Simulation summary

Calculations on a pair of neutral Cr and Ba atoms in vacuum (lowest electronic state found, relative to the separate atoms) with scalar-relativistic Hartree-Fock (remark: not checked against measurements) yield an interaction energy at a separation of 0.7 Å of 656.6 eV, an interaction energy at a separation of 0.8 Å of 415.8 eV, an interaction energy at a separation of 0.9 Å of 268.4 eV, an interaction energy at a separation of 1 Å of 171.4 eV, an interaction energy at a separation of 1.1 Å of 113.6 eV and an interaction energy at a separation of 1.2 Å of 76.98 eV.
Calculations on a pair of neutral Sc and Rb atoms in vacuum (lowest electronic state found, relative to the separate atoms) with scalar-relativistic CCSD(T) (remark: not checked against measurements) yield an interaction energy at a separation of 1.5 Å of 23.32 eV, an interaction energy at a separation of 1.6 Å of 16.67 eV, an interaction energy at a separation of 1.8 Å of 8.641 eV, an interaction energy at a separation of 2 Å of 4.560 eV, an interaction energy at a separation of 2.2 Å of 2.556 eV and an interaction energy at a separation of 2.4 Å of 1.550 eV.